DFT results

At the r2SCAN on r2SCAN+rVV10 geometries level, a Hf atom (in Cl3Hf; bonded to 3 Cl, and to 2 O of the surface) of reacted HfCl4 (split into Cl3Hf (on Al and O) and Cl (on Al)) on bare amorphous Al2O3 (coverage 0.90 per nm²) (remark: one small patch, and a learned potential made the glass; other products may be lower) shows a Hf Bader charge (ground state) of 2.43 e, an atoms-in-molecules (AIM) charge on Hf with the core vacancy present and its charge counted of 2.48 e and an adsorbate Bader electron gain in the core-hole state (overstates charge transfer) of 0.36.
According to DD-PBE0, an O vacancy in amorphous In-Ga-Zn oxide (In:Ga:Zn = 3:1:2) (168-atom sample no. 6, Fermi level at the conduction band minimum, against ½O2) (remark: a learned potential made the glass; not checked against measurements) has a minimum formation energy among the sites for charge +2 of 2.34 eV.